Simulation summary

| Formula | Symmetry | System | Method | Remark | Result |
|---|---|---|---|---|---|
| diamond-cubic Ge | Fd-3m | interstitial C, at the measured lattice, charge 0, Cs symmetry | HSE06 | the ground state's spin is unsure | minimum C-Ge bond distance at the defect in the 64-site cell with one k-point 1.831 Å |
| α-Al2O3 | R-3c | C on O's site next to Ge on Al's site, charge -1, C1 symmetry | HSE06 at r2SCAN's lattice | - | d(C–Ge) at the defect 1.772 Å |